Relaxed structures from a DFT study of an adatom of N on free-standing monolayer WSi2N4

They can include metastable forms and reference structures, such as a clean host or a free molecule. Learned potentials proposed many of the starting structures, and made any amorphous part.

A slab (N145Si72W36, charge -1), relaxed in r2SCAN+rVV10:
253
Lattice="17.354 0 0 -8.677 15.029 0 0 0 23" pbc="T T F"
N 1.439 0.838 7.616
N 4.332 0.837 7.605
N 7.231 0.837 7.599
N 10.129 0.837 7.605
N 13.023 0.838 7.616
N 15.908 0.838 7.62
N -0.003 3.336 7.61
N 2.888 3.336 7.598
N 5.783 3.336 7.588
N 8.679 3.336 7.588
N 11.574 3.336 7.598
N 14.465 3.336 7.61
N -1.446 5.842 7.596
N 1.442 5.841 7.589
N 4.335 5.839 7.581
N 7.231 5.838 7.578
N 10.127 5.839 7.581
N 13.019 5.841 7.589
N 2.888 8.349 7.578
N 5.782 8.345 7.573
N 8.679 8.345 7.573
N 11.574 8.349 7.578
N -2.891 8.351 7.587
N -0.002 8.351 7.587
N -4.338 10.859 7.59
N -1.446 10.86 7.593
N 1.446 10.859 7.59
N 4.336 10.855 7.579
N 7.231 10.853 7.578
N 10.126 10.855 7.579
N -5.79 13.365 7.603
N -2.895 13.365 7.6
N 0.003 13.365 7.6
N 2.897 13.365 7.603
N 5.786 13.362 7.599
N 8.676 13.362 7.599
Si -0.004 1.672 8.129
Si 2.886 1.671 8.113
Si 5.782 1.669 8.098
Si 8.68 1.669 8.098
Si 11.576 1.671 8.113
Si 14.466 1.672 8.129
Si -1.446 4.174 8.112
Si 1.443 4.173 8.101
Si 4.335 4.17 8.088
Si 7.231 4.17 8.085
Si 10.126 4.17 8.088
Si 13.019 4.173 8.101
Si -2.891 6.68 8.09
Si -0.001 6.68 8.09
Si 2.889 6.677 8.08
Si 5.783 6.674 8.075
Si 8.679 6.674 8.075
Si 11.572 6.677 8.08
Si -4.337 9.187 8.085
Si -1.446 9.188 8.089
Si 1.445 9.187 8.085
Si 4.336 9.183 8.075
Si 7.231 9.18 8.071
Si 10.126 9.183 8.075
Si -5.786 11.692 8.091
Si -2.893 11.694 8.094
Si 0.001 11.694 8.094
Si 2.894 11.692 8.091
Si 5.784 11.688 8.081
Si 8.678 11.688 8.081
Si -7.236 14.198 8.112
Si -4.343 14.198 8.104
Si -1.446 14.197 8.1
Si 1.451 14.198 8.104
Si 4.344 14.198 8.112
Si 7.231 14.196 8.111
N 2.88 1.669 9.843
N 5.78 1.666 9.829
N 8.681 1.666 9.829
N 11.581 1.669 9.843
N -1.446 4.177 9.84
N 1.443 4.174 9.829
N 4.338 4.166 9.818
N 7.231 4.164 9.815
N 10.123 4.166 9.818
N 13.018 4.174 9.829
N -2.892 6.687 9.82
N -0.001 6.688 9.82
N 2.891 6.681 9.81
N 5.784 6.67 9.805
N 8.678 6.67 9.805
N 11.57 6.681 9.81
N -4.338 9.19 9.816
N -1.446 9.193 9.82
N 1.446 9.19 9.816
N 4.334 9.18 9.805
N 7.231 9.173 9.801
N 10.127 9.18 9.805
N -5.787 11.694 9.822
N -2.894 11.696 9.825
N 0.002 11.696 9.825
N 2.895 11.694 9.822
N 5.777 11.679 9.809
N 8.684 11.679 9.809
N -7.24 14.202 9.843
N -4.346 14.198 9.835
N -1.446 14.197 9.83
N 1.454 14.198 9.835
N 4.348 14.202 9.843
N 7.231 14.195 9.838
N -0.008 1.675 9.861
N 14.47 1.675 9.861
W 2.882 0.002 11.094
W 5.781 0 11.083
W 8.681 0 11.083
W 11.58 0.002 11.094
W 14.469 0.007 11.109
W 17.347 0.007 11.109
W -1.446 2.514 11.124
W 1.434 2.511 11.106
W 4.332 2.502 11.083
W 7.231 2.5 11.076
W 10.13 2.502 11.083
W 13.028 2.511 11.106
W -2.894 5.021 11.077
W 0.002 5.021 11.077
W 2.896 5.013 11.063
W 5.785 5.003 11.063
W 8.677 5.003 11.063
W 11.565 5.013 11.063
W -4.34 7.52 11.066
W -1.446 7.523 11.072
W 1.448 7.52 11.066
W 4.34 7.51 11.055
W 7.231 7.503 11.052
W 10.122 7.51 11.055
W -5.787 10.02 11.066
W -2.894 10.025 11.072
W 0.001 10.025 11.072
W 2.894 10.02 11.066
W 5.784 10.005 11.053
W 8.678 10.005 11.053
W -4.343 12.527 11.079
W -1.446 12.528 11.078
W 1.451 12.527 11.079
W 4.343 12.523 11.078
W 7.231 12.497 11.051
W 10.118 12.523 11.078
N 2.884 1.671 12.346
N 5.783 1.669 12.331
N 8.679 1.669 12.331
N 11.578 1.671 12.346
N -1.446 4.211 12.334
N 1.464 4.203 12.315
N 4.341 4.177 12.319
N 7.231 4.171 12.318
N 10.121 4.177 12.319
N 12.998 4.203 12.315
N -2.897 6.696 12.322
N 0.004 6.696 12.322
N 2.9 6.686 12.31
N 5.787 6.673 12.306
N 8.675 6.673 12.306
N 11.561 6.686 12.31
N -4.343 9.19 12.319
N -1.446 9.194 12.323
N 1.45 9.19 12.319
N 4.341 9.174 12.308
N 7.231 9.165 12.301
N 10.121 9.174 12.308
N -5.79 11.686 12.325
N -2.894 11.693 12.326
N 0.002 11.693 12.326
N 2.898 11.686 12.325
N 5.785 11.657 12.311
N 8.676 11.657 12.311
N 7.231 14.112 12.298
N -7.243 14.19 12.348
N -4.342 14.193 12.335
N -1.446 14.195 12.331
N 1.45 14.193 12.336
N 4.35 14.19 12.348
N -0.006 1.698 12.395
N 14.468 1.698 12.395
Si 1.461 4.222 14.044
Si 13.001 4.222 14.044
Si 2.899 6.692 14.044
Si 5.785 6.666 14.039
Si 8.677 6.666 14.039
Si 11.563 6.692 14.044
Si 4.333 9.164 14.04
Si 7.231 9.151 14.033
Si 10.129 9.164 14.04
Si 5.764 11.616 14.045
Si 8.697 11.616 14.045
Si 7.231 13.946 14.008
Si 2.851 1.673 14.086
Si 5.774 1.668 14.065
Si 8.688 1.668 14.065
Si 11.611 1.673 14.086
Si -1.446 4.227 14.079
Si 4.335 4.172 14.053
Si 7.231 4.166 14.051
Si 10.126 4.172 14.053
Si -2.897 6.707 14.058
Si 0.004 6.707 14.058
Si -4.341 9.197 14.053
Si -1.446 9.202 14.057
Si 1.448 9.197 14.053
Si -5.788 11.694 14.059
Si -2.894 11.701 14.06
Si 0.002 11.701 14.06
Si 2.896 11.694 14.059
Si -7.263 14.203 14.085
Si -4.353 14.201 14.071
Si -1.446 14.2 14.065
Si 1.46 14.201 14.071
Si 4.37 14.203 14.085
Si -0.101 1.719 14.244
Si 14.563 1.719 14.244
N 15.908 0.526 14.265
N 0.036 3.468 14.535
N 14.425 3.468 14.535
N 4.34 5.845 14.541
N 7.231 5.837 14.541
N 10.122 5.845 14.541
N 1.462 5.89 14.547
N 13 5.89 14.547
N 5.782 8.331 14.535
N 8.68 8.331 14.535
N 2.891 8.353 14.545
N 11.571 8.354 14.545
N 4.32 10.816 14.55
N 7.231 10.807 14.536
N 10.141 10.816 14.55
N 1.413 0.84 14.604
N 4.323 0.841 14.564
N 7.231 0.84 14.56
N 10.139 0.841 14.564
N 13.049 0.84 14.604
N 5.784 3.34 14.553
N 8.678 3.34 14.553
N 2.891 3.356 14.553
N 11.571 3.356 14.553
N -1.446 5.906 14.559
N -2.895 8.377 14.552
N 0.003 8.377 14.552
N -4.339 10.864 14.554
N -1.446 10.87 14.556
N 1.447 10.864 14.554
N 5.758 13.249 14.564
N 8.704 13.249 14.564
N -5.797 13.361 14.562
N -2.896 13.368 14.56
N 0.004 13.368 14.56
N 2.904 13.361 14.562
N 15.908 1.564 15.427

A slab (N145Si72W36, charge -1), relaxed in r2SCAN+rVV10:
253
Lattice="17.354 0 0 -8.677 15.029 0 0 0 23" pbc="T T F"
N 1.447 0.836 7.239
N 4.335 0.834 7.227
N 7.234 0.834 7.227
N 10.123 0.836 7.239
N 13.015 0.836 7.239
N 15.908 0.836 7.239
N 0.001 3.339 7.238
N 2.893 3.339 7.24
N 5.785 3.344 7.227
N 8.676 3.339 7.24
N 11.568 3.339 7.238
N 14.462 3.339 7.237
N -1.446 5.843 7.235
N 1.447 5.843 7.237
N 4.339 5.845 7.237
N 7.231 5.845 7.237
N 10.122 5.843 7.237
N 13.015 5.843 7.235
N -2.892 8.348 7.233
N 0 8.349 7.234
N 2.893 8.349 7.235
N 5.785 8.35 7.235
N 8.676 8.349 7.235
N 11.569 8.349 7.234
N -4.339 10.854 7.233
N -1.446 10.854 7.233
N 1.447 10.854 7.234
N 4.339 10.855 7.236
N 7.231 10.855 7.236
N 10.122 10.854 7.234
N -5.785 13.359 7.235
N -2.892 13.36 7.236
N 0 13.359 7.235
N 2.892 13.36 7.236
N 5.785 13.36 7.237
N 8.677 13.36 7.236
Si 0.002 1.669 7.74
Si 2.895 1.669 7.745
Si 5.785 1.67 7.721
Si 8.674 1.669 7.745
Si 11.567 1.669 7.74
Si 14.462 1.67 7.738
Si -1.445 4.173 7.736
Si 1.449 4.173 7.74
Si 4.34 4.173 7.743
Si 7.229 4.173 7.743
Si 10.121 4.173 7.74
Si 13.014 4.173 7.736
Si -2.892 6.679 7.733
Si 0.001 6.678 7.735
Si 2.894 6.678 7.736
Si 5.785 6.679 7.737
Si 8.675 6.678 7.736
Si 11.568 6.678 7.734
Si -4.339 9.185 7.732
Si -1.446 9.185 7.732
Si 1.447 9.185 7.733
Si 4.339 9.184 7.735
Si 7.23 9.184 7.735
Si 10.122 9.185 7.733
Si -5.785 11.691 7.734
Si -2.892 11.691 7.734
Si 0 11.691 7.734
Si 2.892 11.69 7.735
Si 5.785 11.69 7.736
Si 8.677 11.69 7.735
Si -7.229 14.195 7.738
Si -4.338 14.196 7.741
Si -1.447 14.196 7.741
Si 1.444 14.195 7.738
Si 4.338 14.195 7.737
Si 7.231 14.195 7.737
N 5.785 1.671 9.443
N 0.003 1.67 9.471
N 2.896 1.668 9.473
N 8.673 1.668 9.473
N 11.566 1.67 9.471
N 14.462 1.669 9.469
N -1.446 4.173 9.467
N 1.447 4.173 9.47
N 4.341 4.176 9.471
N 7.228 4.176 9.471
N 10.123 4.173 9.47
N 13.015 4.173 9.467
N -2.892 6.678 9.465
N 0 6.678 9.465
N 2.892 6.68 9.467
N 5.785 6.682 9.468
N 8.677 6.68 9.467
N 11.569 6.678 9.465
N -4.339 9.183 9.463
N -1.446 9.183 9.463
N 1.446 9.185 9.464
N 4.339 9.186 9.467
N 7.231 9.186 9.467
N 10.123 9.185 9.464
N -5.785 11.69 9.464
N -2.893 11.688 9.464
N 0 11.69 9.464
N 2.893 11.69 9.466
N 5.785 11.69 9.467
N 8.677 11.69 9.466
N -7.231 14.194 9.468
N -4.34 14.197 9.468
N -1.445 14.197 9.468
N 1.446 14.194 9.468
N 4.338 14.194 9.468
N 7.231 14.194 9.469
W 0.002 0 10.72
W 2.895 0 10.722
W 5.784 0.026 10.721
W 8.674 0 10.722
W 11.567 0 10.72
W 14.462 0 10.72
W -1.445 2.504 10.72
W 1.453 2.504 10.726
W 4.362 2.491 10.726
W 7.206 2.491 10.725
W 10.116 2.504 10.725
W 13.014 2.504 10.72
W -2.892 5.008 10.717
W 0.001 5.008 10.718
W 2.893 5.009 10.719
W 5.784 5.012 10.72
W 8.676 5.009 10.719
W 11.569 5.008 10.718
W -4.338 7.514 10.715
W -1.446 7.514 10.715
W 1.446 7.515 10.716
W 4.338 7.515 10.719
W 7.231 7.515 10.719
W 10.123 7.515 10.716
W -5.784 10.02 10.714
W -2.892 10.019 10.714
W -0.001 10.02 10.714
W 2.892 10.02 10.717
W 5.785 10.02 10.718
W 8.677 10.02 10.717
W -7.23 12.525 10.718
W -4.337 12.526 10.716
W -1.448 12.526 10.716
W 1.445 12.525 10.718
W 4.338 12.525 10.719
W 7.231 12.525 10.719
N 5.784 1.669 11.932
N 0 1.669 11.972
N 2.908 1.662 11.984
N 8.66 1.663 11.984
N 11.569 1.669 11.972
N 14.462 1.669 11.97
N -1.447 4.174 11.969
N 1.445 4.176 11.971
N 4.345 4.176 11.971
N 7.224 4.175 11.971
N 10.124 4.176 11.971
N 13.016 4.174 11.969
N -2.892 6.679 11.966
N -0.001 6.68 11.966
N 2.889 6.684 11.968
N 5.785 6.684 11.971
N 8.68 6.684 11.968
N 11.571 6.68 11.966
N -4.338 9.183 11.965
N -1.447 9.183 11.965
N 1.444 9.185 11.966
N 4.338 9.187 11.969
N 7.231 9.187 11.969
N 10.125 9.185 11.966
N -5.784 11.686 11.965
N -2.892 11.687 11.966
N -0.001 11.686 11.965
N 2.892 11.689 11.969
N 5.785 11.69 11.969
N 8.677 11.689 11.969
N -7.232 14.192 11.97
N -4.336 14.198 11.97
N -1.449 14.198 11.969
N 1.447 14.192 11.97
N 4.338 14.194 11.97
N 7.231 14.194 11.97
Si 0.007 1.667 13.704
Si 2.922 1.664 13.718
Si 8.647 1.664 13.717
Si 11.561 1.667 13.704
Si 14.461 1.668 13.703
Si -1.445 4.172 13.702
Si 1.447 4.171 13.704
Si 4.31 4.195 13.692
Si 7.26 4.196 13.692
Si 10.123 4.171 13.704
Si 13.015 4.172 13.702
Si -2.892 6.678 13.699
Si 0 6.679 13.699
Si 2.887 6.689 13.702
Si 5.785 6.681 13.706
Si 8.682 6.69 13.702
Si 11.57 6.679 13.699
Si -4.338 9.184 13.697
Si -1.447 9.184 13.697
Si 1.444 9.188 13.699
Si 4.338 9.188 13.702
Si 7.231 9.188 13.702
Si 10.125 9.188 13.699
Si -5.784 11.69 13.697
Si -2.892 11.687 13.698
Si -0.001 11.69 13.697
Si 2.89 11.692 13.702
Si 5.785 11.692 13.702
Si 8.679 11.692 13.702
Si -7.224 14.196 13.705
Si -4.33 14.195 13.694
Si -1.455 14.196 13.694
Si 1.44 14.196 13.704
Si 4.336 14.195 13.704
Si 7.233 14.195 13.704
N 1.45 0.835 14.198
N 10.119 0.835 14.198
N 13.014 0.835 14.2
N 15.909 0.835 14.2
N -0.002 3.339 14.2
N 2.889 3.341 14.199
N 8.68 3.341 14.199
N 11.571 3.339 14.2
N 14.462 3.339 14.199
N 5.785 3.431 14.201
N -1.447 5.844 14.197
N 1.443 5.846 14.197
N 10.126 5.846 14.197
N 13.016 5.844 14.197
N 4.327 5.864 14.197
N 7.243 5.865 14.197
N -2.892 8.348 14.195
N -0.001 8.349 14.195
N 11.57 8.349 14.195
N 2.888 8.359 14.198
N 5.785 8.356 14.199
N 8.681 8.359 14.199
N -4.339 10.85 14.195
N -1.446 10.85 14.195
N 1.445 10.855 14.197
N 4.338 10.858 14.199
N 7.231 10.858 14.199
N 10.124 10.855 14.197
N -2.892 13.349 14.199
N -5.784 13.351 14.191
N -0.002 13.352 14.191
N 2.891 13.36 14.2
N 5.785 13.361 14.2
N 8.678 13.36 14.2
N 4.314 0.786 14.282
N 7.255 0.787 14.28
Si 5.784 1.668 14.599
N 5.784 2.862 15.773

A slab (N145Si72W36, charge -1), relaxed in HSE06:
253
Lattice="17.3367 0 0 -8.6683 15.014 0 0 0 23" pbc="T T F"
N 1.434 0.835 7.846
N 4.323 0.835 7.82
N 7.219 0.832 7.802
N 10.115 0.833 7.806
N 13.009 0.835 7.828
N -0.004 3.326 7.846
N 2.88 3.331 7.821
N 5.772 3.333 7.797
N 8.666 3.333 7.79
N 11.56 3.334 7.802
N 14.45 3.33 7.832
N -1.445 5.828 7.825
N 1.44 5.828 7.821
N 4.328 5.835 7.797
N 7.22 5.837 7.785
N 10.114 5.838 7.786
N 13.006 5.835 7.803
N -2.888 8.338 7.808
N -0.001 8.335 7.813
N 2.886 8.338 7.803
N 5.775 8.341 7.79
N 8.668 8.342 7.786
N 11.56 8.342 7.791
N -4.337 10.846 7.808
N -1.446 10.843 7.811
N 1.445 10.843 7.81
N 4.334 10.846 7.806
N 7.223 10.847 7.802
N 10.111 10.848 7.803
N -2.896 13.348 7.813
N 0 13.346 7.81
N 2.894 13.348 7.817
N -5.788 13.351 7.824
N 5.783 13.351 7.828
N 8.664 13.352 7.832
N 15.892 0.834 7.854
Si 2.88 1.667 8.336
Si 5.773 1.667 8.306
Si 8.666 1.667 8.298
Si 11.56 1.668 8.312
Si 14.449 1.667 8.349
Si -1.446 4.163 8.343
Si 1.439 4.163 8.336
Si 4.328 4.167 8.304
Si 7.219 4.168 8.289
Si 10.112 4.169 8.289
Si 13.004 4.168 8.312
Si -2.888 6.668 8.313
Si -0.002 6.666 8.321
Si 2.885 6.668 8.306
Si 5.774 6.671 8.289
Si 8.666 6.672 8.283
Si 11.559 6.673 8.29
Si -4.334 9.175 8.303
Si -1.445 9.173 8.311
Si 1.443 9.173 8.309
Si 4.332 9.174 8.299
Si 7.221 9.175 8.289
Si 10.113 9.176 8.29
Si -5.782 11.681 8.313
Si -2.892 11.678 8.311
Si 0 11.677 8.31
Si 2.891 11.678 8.311
Si 5.78 11.679 8.312
Si 8.667 11.68 8.312
Si -7.23 14.183 8.343
Si -4.341 14.181 8.321
Si -1.448 14.18 8.308
Si 1.446 14.18 8.311
Si 4.338 14.182 8.328
Si 7.223 14.182 8.35
Si -0.005 1.665 8.367
N 5.774 1.665 10.035
N 8.666 1.665 10.028
N 11.56 1.668 10.041
N 4.328 4.167 10.033
N 7.218 4.167 10.018
N 10.107 4.169 10.017
N 13.003 4.17 10.04
N -2.886 6.67 10.043
N 2.885 6.67 10.035
N 5.773 6.67 10.018
N 8.664 6.671 10.011
N 11.559 6.677 10.018
N -4.332 9.177 10.033
N -1.444 9.174 10.041
N 1.444 9.175 10.038
N 4.33 9.175 10.028
N 7.219 9.171 10.018
N 10.117 9.174 10.019
N -5.78 11.682 10.042
N -2.89 11.679 10.041
N 0.001 11.678 10.04
N 2.891 11.68 10.041
N 5.78 11.679 10.042
N 8.668 11.679 10.04
N -4.34 14.182 10.05
N -1.446 14.179 10.038
N 1.448 14.18 10.041
N -0.01 1.662 10.101
N 2.872 1.669 10.065
N 14.449 1.666 10.08
N -1.444 4.159 10.073
N 1.437 4.155 10.066
N -0.002 6.667 10.05
N -7.233 14.187 10.072
N 4.343 14.185 10.058
N 7.223 14.183 10.081
W 2.887 0.002 11.306
W 5.778 0 11.283
W 8.668 0.001 11.278
W 11.558 0.002 11.289
W 14.445 -0.001 11.325
W 1.431 2.495 11.338
W 4.333 2.503 11.283
W 7.222 2.503 11.268
W 10.107 2.505 11.269
W 12.994 2.507 11.296
W 15.887 2.497 11.343
W 0 5.001 11.306
W 2.89 5.003 11.283
W 5.777 5.004 11.264
W 8.662 5.004 11.256
W 11.547 5.01 11.259
W 14.445 5.005 11.294
W -4.335 7.508 11.274
W -1.445 7.506 11.288
W 1.445 7.506 11.283
W 4.333 7.505 11.268
W 7.22 7.502 11.256
W 10.109 7.505 11.255
W -5.779 10.008 11.274
W -2.889 10.01 11.281
W 0.001 10.01 11.282
W 2.89 10.009 11.279
W 5.778 10.003 11.269
W 8.668 9.997 11.259
W -4.335 12.512 11.288
W -1.444 12.512 11.282
W 1.447 12.513 11.284
W 4.336 12.511 11.289
W 7.223 12.502 11.297
W 10.112 12.509 11.294
W 8.662 15.012 11.343
N 2.911 1.675 12.539
N 5.787 1.673 12.517
N 8.665 1.673 12.513
N 11.538 1.677 12.521
N 1.461 4.186 12.539
N 4.344 4.176 12.516
N 7.223 4.173 12.503
N 10.1 4.178 12.501
N 12.967 4.197 12.508
N -2.895 6.678 12.527
N 0.003 6.68 12.533
N 2.897 6.677 12.517
N 5.781 6.671 12.504
N 8.663 6.67 12.496
N 11.544 6.678 12.502
N -4.336 9.174 12.518
N -1.444 9.178 12.525
N 1.448 9.177 12.523
N 4.336 9.17 12.513
N 7.224 9.16 12.501
N 10.111 9.161 12.502
N 8.673 11.634 12.508
N -5.777 11.67 12.527
N -2.886 11.677 12.525
N 0.002 11.679 12.525
N 2.891 11.675 12.526
N 5.776 11.656 12.522
N -4.326 14.179 12.533
N -1.441 14.181 12.523
N 1.443 14.182 12.526
N 4.328 14.176 12.54
N -0.036 1.647 12.635
N 14.425 1.677 12.575
N -1.446 4.18 12.557
N -7.216 14.174 12.556
N 7.22 14.157 12.575
Si 8.663 1.672 14.245
Si 7.222 4.173 14.236
Si 10.096 4.18 14.234
Si 12.947 4.254 14.237
Si 5.78 6.671 14.236
Si 8.663 6.67 14.228
Si 11.542 6.695 14.234
Si 4.335 9.169 14.246
Si 7.223 9.156 14.234
Si 10.125 9.151 14.234
Si 8.712 11.589 14.237
Si 2.921 1.679 14.276
Si 5.792 1.67 14.251
Si 11.529 1.681 14.255
Si 14.333 1.828 14.318
Si -1.43 4.171 14.308
Si 1.469 4.192 14.277
Si 4.346 4.178 14.25
Si -2.885 6.683 14.263
Si 0.007 6.681 14.27
Si 2.898 6.683 14.251
Si -4.328 9.179 14.252
Si -1.438 9.181 14.259
Si 1.449 9.181 14.257
Si 5.775 11.646 14.255
Si -5.768 11.676 14.263
Si -2.881 11.68 14.259
Si 0.006 11.681 14.258
Si 2.896 11.682 14.261
Si 7.304 14.002 14.318
Si -7.215 14.192 14.308
Si -4.324 14.182 14.27
Si -1.437 14.181 14.257
Si 1.452 14.183 14.261
Si 4.352 14.19 14.275
Si -0.045 1.643 14.461
N 7.232 0.835 14.749
N 5.791 3.341 14.742
N 8.661 3.341 14.736
N 11.53 3.36 14.734
N 14.358 3.509 14.739
N 4.344 5.847 14.742
N 7.223 5.839 14.732
N 10.103 5.847 14.729
N 12.973 5.901 14.746
N 2.895 8.347 14.749
N 5.779 8.332 14.737
N 8.671 8.329 14.729
N 11.562 8.344 14.741
N 7.23 10.808 14.734
N 10.152 10.787 14.746
N 8.772 13.183 14.739
N 4.372 0.836 14.758
N 10.095 0.839 14.752
N 12.95 0.849 14.759
N 1.538 0.852 14.79
N 0.061 3.408 14.791
N 2.923 3.356 14.757
N -1.439 5.867 14.767
N 1.466 5.87 14.758
N -2.884 8.354 14.754
N 0.007 8.355 14.757
N -4.32 10.842 14.753
N -1.436 10.848 14.755
N 1.45 10.848 14.755
N 4.329 10.825 14.753
N -5.751 13.336 14.766
N -2.874 13.345 14.757
N 0.007 13.347 14.755
N 2.894 13.348 14.759
N 5.765 13.292 14.759
N 16.4 0.299 15.215
N 15.681 1.545 15.215

A slab (N145Si72W36, charge -1), relaxed in HSE06:
253
Lattice="17.3367 0 0 -8.6683 15.014 0 0 0 23" pbc="T T F"
N 1.438 0.838 7.634
N 4.328 0.837 7.621
N 7.224 0.836 7.616
N 10.119 0.837 7.621
N 13.01 0.838 7.633
N 15.892 0.838 7.637
N -0.003 3.333 7.627
N 2.885 3.333 7.615
N 5.777 3.333 7.605
N 8.67 3.333 7.605
N 11.562 3.333 7.615
N 14.45 3.333 7.627
N -1.445 5.836 7.612
N 1.441 5.836 7.606
N 4.331 5.834 7.597
N 7.224 5.833 7.594
N 10.116 5.834 7.597
N 13.006 5.836 7.606
N -2.888 8.344 7.604
N -0.002 8.344 7.604
N 2.885 8.341 7.595
N 5.777 8.338 7.59
N 8.671 8.338 7.59
N 11.562 8.341 7.595
N -4.334 10.849 7.607
N 1.445 10.849 7.607
N 4.331 10.844 7.596
N 7.224 10.843 7.595
N 10.116 10.845 7.597
N -1.445 10.85 7.61
N 5.78 13.35 7.617
N 8.667 13.35 7.617
N -5.784 13.352 7.62
N -2.892 13.353 7.617
N 0.003 13.353 7.617
N 2.895 13.352 7.62
Si -0.004 1.671 8.147
Si 2.883 1.669 8.13
Si 5.776 1.668 8.115
Si 8.671 1.668 8.115
Si 11.564 1.669 8.13
Si 14.451 1.671 8.147
Si -1.445 4.17 8.129
Si 1.441 4.169 8.119
Si 4.331 4.167 8.105
Si 7.224 4.166 8.101
Si 10.116 4.167 8.105
Si 13.006 4.169 8.119
Si -2.888 6.674 8.107
Si -0.001 6.674 8.107
Si 2.886 6.671 8.097
Si 5.777 6.668 8.092
Si 8.67 6.668 8.092
Si 11.561 6.671 8.097
Si -4.333 9.178 8.102
Si -1.445 9.179 8.106
Si 1.444 9.178 8.102
Si 4.332 9.174 8.092
Si 7.224 9.172 8.089
Si 10.115 9.174 8.092
Si -5.781 11.681 8.109
Si -2.89 11.683 8.111
Si 0.001 11.683 8.111
Si 2.891 11.681 8.109
Si 5.778 11.677 8.098
Si 8.669 11.677 8.098
Si -7.229 14.184 8.13
Si -4.339 14.184 8.121
Si -1.445 14.184 8.117
Si 1.449 14.184 8.121
Si 4.34 14.184 8.13
Si 7.224 14.183 8.129
N 5.775 1.665 9.846
N 8.673 1.665 9.846
N 1.442 4.17 9.846
N 4.334 4.162 9.834
N 7.224 4.161 9.832
N 10.113 4.162 9.834
N 13.005 4.17 9.846
N -2.889 6.681 9.836
N -0.001 6.681 9.836
N 2.889 6.675 9.826
N 5.778 6.664 9.821
N 8.669 6.664 9.821
N 11.559 6.675 9.826
N -4.334 9.182 9.832
N -1.445 9.184 9.836
N 1.444 9.182 9.832
N 4.33 9.172 9.822
N 7.224 9.164 9.817
N 10.117 9.172 9.822
N -5.781 11.683 9.839
N -2.891 11.685 9.842
N 0.002 11.685 9.842
N 2.892 11.683 9.839
N 5.772 11.668 9.826
N 8.675 11.668 9.826
N -1.445 14.183 9.847
N -0.009 1.674 9.878
N 2.877 1.668 9.86
N 11.57 1.668 9.86
N 14.456 1.674 9.878
N -1.445 4.173 9.857
N -7.233 14.189 9.86
N -4.342 14.185 9.851
N 1.452 14.185 9.851
N 4.344 14.188 9.86
N 7.224 14.182 9.855
W 2.879 0.002 11.103
W 5.775 0.001 11.091
W 8.672 0.001 11.091
W 11.568 0.002 11.103
W 14.454 0.006 11.118
W 17.329 0.007 11.118
W -1.445 2.512 11.132
W 1.433 2.509 11.114
W 4.328 2.5 11.091
W 7.224 2.498 11.084
W 10.119 2.5 11.091
W 13.015 2.509 11.114
W -2.891 5.016 11.085
W 0.002 5.016 11.085
W 2.894 5.008 11.071
W 5.779 4.998 11.071
W 8.668 4.998 11.071
W 11.554 5.008 11.071
W -4.336 7.513 11.074
W -1.445 7.516 11.08
W 1.447 7.513 11.074
W 4.336 7.503 11.063
W 7.224 7.496 11.06
W 10.111 7.503 11.063
W -5.781 10.011 11.074
W -2.891 10.016 11.08
W 0.001 10.016 11.08
W 2.892 10.011 11.074
W 5.778 9.996 11.062
W 8.669 9.996 11.062
W -4.339 12.515 11.087
W -1.445 12.516 11.086
W 1.449 12.515 11.087
W 4.339 12.511 11.086
W 7.224 12.486 11.06
W 10.108 12.511 11.086
N 2.882 1.671 12.346
N 5.777 1.668 12.33
N 8.67 1.668 12.33
N 11.565 1.671 12.346
N -1.445 4.207 12.333
N 1.463 4.2 12.314
N 4.337 4.174 12.319
N 7.224 4.168 12.318
N 10.11 4.174 12.319
N 12.984 4.199 12.315
N -2.894 6.69 12.322
N 0.004 6.69 12.322
N 2.898 6.68 12.309
N 5.781 6.667 12.306
N 8.666 6.667 12.306
N 11.55 6.68 12.309
N -4.338 9.181 12.318
N -1.445 9.185 12.322
N 1.449 9.181 12.318
N 4.337 9.166 12.308
N 7.224 9.157 12.301
N 10.11 9.165 12.308
N 5.78 11.647 12.311
N 8.667 11.647 12.311
N -5.784 11.675 12.325
N -2.891 11.682 12.326
N 0.002 11.682 12.326
N 2.895 11.675 12.325
N 7.224 14.101 12.301
N -7.235 14.176 12.347
N -4.338 14.18 12.335
N -1.445 14.181 12.331
N 1.448 14.18 12.335
N 4.345 14.176 12.347
N -0.007 1.696 12.395
N 14.454 1.696 12.394
Si 1.46 4.219 14.044
Si 7.224 4.163 14.05
Si 12.987 4.219 14.044
Si 2.896 6.686 14.042
Si 5.779 6.66 14.038
Si 8.668 6.66 14.038
Si 11.551 6.686 14.042
Si 7.224 9.143 14.032
Si 4.329 9.155 14.039
Si 10.118 9.155 14.039
Si 5.758 11.605 14.044
Si 8.689 11.605 14.044
Si 7.223 13.934 14.011
Si 2.848 1.672 14.085
Si 5.768 1.667 14.064
Si 8.679 1.667 14.064
Si 11.599 1.672 14.084
Si -1.445 4.222 14.079
Si 4.331 4.168 14.052
Si 10.116 4.168 14.052
Si -2.894 6.7 14.057
Si 0.004 6.7 14.057
Si -4.336 9.188 14.052
Si -1.445 9.193 14.056
Si 1.447 9.188 14.051
Si -5.783 11.683 14.058
Si -2.892 11.69 14.059
Si 0.002 11.69 14.059
Si 2.893 11.683 14.058
Si -7.256 14.19 14.085
Si -4.348 14.187 14.07
Si -1.445 14.186 14.064
Si 1.459 14.187 14.07
Si 4.366 14.19 14.084
Si -0.1 1.719 14.238
Si 14.547 1.719 14.238
N 15.892 0.525 14.281
N 0.037 3.465 14.534
N 14.41 3.465 14.534
N 4.336 5.84 14.54
N 7.224 5.832 14.54
N 10.112 5.84 14.54
N 1.46 5.885 14.546
N 12.987 5.885 14.546
N 2.888 8.346 14.544
N 5.776 8.323 14.534
N 8.671 8.323 14.534
N 11.559 8.345 14.544
N 4.316 10.805 14.549
N 7.223 10.796 14.535
N 10.131 10.805 14.549
N 1.412 0.84 14.602
N 4.319 0.841 14.563
N 7.224 0.84 14.559
N 10.128 0.841 14.563
N 13.036 0.84 14.603
N 5.778 3.337 14.552
N 8.669 3.337 14.552
N 2.889 3.353 14.552
N 11.558 3.353 14.552
N -1.445 5.9 14.558
N -2.892 8.369 14.552
N 0.003 8.369 14.552
N -4.335 10.854 14.553
N -1.445 10.86 14.555
N 1.446 10.854 14.553
N 5.751 13.235 14.564
N 8.696 13.235 14.564
N -5.791 13.348 14.561
N 2.901 13.348 14.561
N -2.893 13.355 14.559
N 0.004 13.355 14.559
N 15.893 1.559 15.41
